compound  space group  system  functional  result  measured
NaLiTaNbO₆  R3, #146  (1+1) SL  r²SCAN  density 5.865 g/cm^3; average distance from each atom to its closest neighbor 1.967 Å; lattice parameter a 5.326 Å; c-axis lattice parameter 13.82 Å; mean interatomic distance between lithium and its 6 nearest neighbouring atoms 2.202 Å; mean interatomic distance between sodium and its 6 nearest neighbouring atoms 2.382 Å  -
Sc2AlGaO6  R3  -  GGA-PBE  density 4.446 g/cm^3; average distance from each atom to its closest neighbor 1.955 Å; lattice parameter a 5.171 Å; c-axis lattice parameter 13.68 Å; mean interatomic distance between scandium and its 6 nearest neighbouring atoms 2.136 Å  -
NiCu  P-3m1  -  GGA-PBE  density 8.894 g/cm^3; average distance from each atom to its closest neighbor 2.498 Å; lattice parameter a 2.516 Å; c-axis lattice parameter 8.328 Å; mean interatomic distance between nickel and its 12 nearest neighbouring atoms 2.514 Å  -
SnPbSi₂Ge₄  P3m1, #156  (2+2) SL  GGA-PBEsol  density 5.486 g/cm^3; average distance from each atom to its closest neighbor 2.482 Å; lattice parameter a 4.147 Å; c-axis lattice parameter 27.34 Å; mean interatomic distance between tin and its 4 nearest neighbouring atoms 2.585 Å; mean interatomic distance between lead and its 4 nearest neighbouring atoms 2.633 Å  -
CoNiAsP  P3m1  1 + 1 superlattice  GGA-PBE  density 7.026 g/cm^3; average distance from each atom to its closest neighbor 2.346 Å; lattice parameter a 3.495 Å; c-axis lattice parameter 4.995 Å; mean interatomic distance between arsenic and its 6 nearest neighbouring atoms 2.400 Å; mean interatomic distance between phosphorus and its 6 nearest neighbouring atoms 2.347 Å  -
Pb₂Cd₂Se₂TeS  Pm, #6  (1+1) SL  r²SCAN  density 7.242 g/cm^3; average distance from each atom to its closest neighbor 2.791 Å; lattice parameter a 7.305 Å; b 4.276 Å; c-axis lattice parameter 7.353 Å; β (conventional cell) 107.2 °  -
strontium peroxide  I4/mmm, #139  -  r²SCAN  density 4.755 g/cm^3; average distance from each atom to its closest neighbor 1.857 Å; lattice parameter a 3.538 Å; c-axis lattice parameter 6.674 Å; mean interatomic distance between strontium and its 10 nearest neighbouring atoms 2.607 Å  density 4.71 g/cm³ (tetragonal, X-ray density), a = 5.03 Å (CaC2 type, larger face-centred tetragonal cell)
hexagonal tantalum diboride  -  -  GGA-PBEsol  density 12.39 g/cm^3; average distance from each atom to its closest neighbor 1.997 Å; lattice parameter a 3.088 Å; c-axis lattice parameter 3.288 Å; mean interatomic distance between tantalum and its 12 nearest neighbouring atoms 2.425 Å  density 12.6 g/cm³ (298 K), a = 3.1, c = 3.3 Å (hexagonal)
WRe₃  P6̄m2, #187  -  GGA-PBEsol  density 20.69 g/cm^3; average distance from each atom to its closest neighbor 2.725 Å; lattice parameter a 2.759 Å; c-axis lattice parameter 9.043 Å; mean interatomic distance between tungsten and its 12 nearest neighbouring atoms 2.788 Å  -
ordered Hf₀.₅Ti₀.₅O₂  Pmma, #51  (2+2) SL  GGA-PBE  density 6.213 g/cm^3; average distance from each atom to its closest neighbor 1.994 Å; lattice parameter a 3.917 Å; b 3.900 Å; c-axis lattice parameter 10.16 Å; mean interatomic distance between titanium and its 6 nearest neighbouring atoms 1.986 Å  Hf0.5Ti0.5O2 (Pbcn): density 7.21 g/cm³
CoIr  R3̄m, #166  (2+2) SL  GGA-PBE  density 16.05 g/cm^3; average distance from each atom to its closest neighbor 2.536 Å; lattice parameter a 2.669 Å; c-axis lattice parameter 25.26 Å; mean interatomic distance between iridium and its 12 nearest neighbouring atoms 2.677 Å; mean interatomic distance between cobalt and its 12 nearest neighbouring atoms 2.603 Å  -
Li₄Ag₂BiSb  P4̄m2, #115  (1+1) SL  r²SCAN  density 6.330 g/cm^3; average distance from each atom to its closest neighbor 2.882 Å; lattice parameter a 4.743 Å; c-axis lattice parameter 6.695 Å; mean interatomic distance between bismuth and its 8 nearest neighbouring atoms 2.935 Å; mean interatomic distance between antimony and its 8 nearest neighbouring atoms 2.871 Å  -
Y₂Fe₂CuNi₆Pt  P6̄m2, #187  (1+1) SL  GGA-PBEsol  density 8.962 g/cm^3; average distance from each atom to its closest neighbor 2.477 Å; lattice parameter a 4.932 Å; c-axis lattice parameter 7.919 Å; mean interatomic distance between platinum and its 6 nearest neighbouring atoms 2.498 Å; mean interatomic distance between copper and its 6 nearest neighbouring atoms 2.405 Å  -
Pb₂Sn₂Se₂TeS  P4/mmm, #123  (2+2) SL  GGA-PBEsol  density 7.172 g/cm^3; average distance from each atom to its closest neighbor 2.972 Å; lattice parameter a 4.301 Å; c-axis lattice parameter 24.27 Å; mean interatomic distance between tellurium and its 6 nearest neighbouring atoms 3.083 Å; mean interatomic distance between sulfur and its 6 nearest neighbouring atoms 2.996 Å  -
zinc-blende Si₀.₅Ge₀.₅  F4̄3m, #216  (1+1) SL  GGA-PBE  density 3.783 g/cm^3; average distance from each atom to its closest neighbor 2.430 Å; lattice parameter a 5.613 Å; mean interatomic distance between silicon and its 4 nearest neighbouring atoms 2.430 Å; mean interatomic distance between germanium and its 4 nearest neighbouring atoms 2.430 Å  -
CoNiGe₄  P4/mmm, #123  -  GGA-PBEsol  density 7.636 g/cm^3; average distance from each atom to its closest neighbor 2.427 Å; lattice parameter a 3.975 Å; c-axis lattice parameter 5.616 Å; mean interatomic distance between germanium and its 10 nearest neighbouring atoms 2.659 Å  -
ordered Ga₀.₅Al₀.₅P  R3m, #160  -  GGA-PBE  density 3.158 g/cm^3; average distance from each atom to its closest neighbor 2.382 Å; lattice parameter a 3.894 Å; c-axis lattice parameter 38.13 Å; mean interatomic distance between phosphorus and its 4 nearest neighbouring atoms 2.384 Å  -
PdPtGeSi  Pmn2₁, #31  (2+2) SL  GGA-PBEsol  density 10.87 g/cm^3; average distance from each atom to its closest neighbor 2.458 Å; lattice parameter a 3.577 Å; b 11.36 Å; c-axis lattice parameter 6.050 Å; mean interatomic distance between platinum and its 10 nearest neighbouring atoms 2.700 Å  -
Cd₄AsPCl₂  Pm, #6  (1+1) SL  GGA-PBEsol  density 4.653 g/cm^3; average distance from each atom to its closest neighbor 2.548 Å; lattice parameter a 6.796 Å; b 4.321 Å; c-axis lattice parameter 7.614 Å; β (conventional cell) 90.08 °  -
LiSc  P4/nmm  2 + 2 superlattice  r²SCAN  density 1.859 g/cm^3; average distance from each atom to its closest neighbor 3.118 Å; lattice parameter a 3.144 Å; c-axis lattice parameter 9.378 Å; mean interatomic distance between lithium and its 12 nearest neighbouring atoms 3.178 Å; mean interatomic distance between scandium and its 12 nearest neighbouring atoms 3.228 Å  -
Cs₂Ca₂Br₃Cl₃  P6̄m2, #187  (1+1) SL  GGA-PBE  density 3.041 g/cm^3; average distance from each atom to its closest neighbor 3.025 Å; lattice parameter a 7.835 Å; c-axis lattice parameter 7.107 Å; mean interatomic distance between bromine and its 2 nearest neighbouring atoms 2.904 Å; mean interatomic distance between chlorine and its 2 nearest neighbouring atoms 2.740 Å  -
Na₂BiSbS₃Te  Cm, #8  (3+3) SL  GGA-PBE  density 4.750 g/cm^3; average distance from each atom to its closest neighbor 2.804 Å; lattice parameter a 14.24 Å; b 4.136 Å; c-axis lattice parameter 21.65 Å; β (conventional cell) 98.98 °  -
PbSiSnGe  Pm  1 + 1 superlattice  GGA-PBEsol  density 6.105 g/cm^3; average distance from each atom to its closest neighbor 2.561 Å; lattice parameter a 7.501 Å; b 4.282 Å; c-axis lattice parameter 7.654 Å; β (conventional cell) 109.3 °  -
MoWAl₂N₄  P3m1, #156  (2+2) SL  GGA-PBEsol  density 7.317 g/cm^3; average distance from each atom to its closest neighbor 1.900 Å; lattice parameter a 2.980 Å; c-axis lattice parameter 23.01 Å; mean interatomic distance between tungsten and its 4 nearest neighbouring atoms 2.078 Å; mean interatomic distance between molybdenum and its 4 nearest neighbouring atoms 2.058 Å  -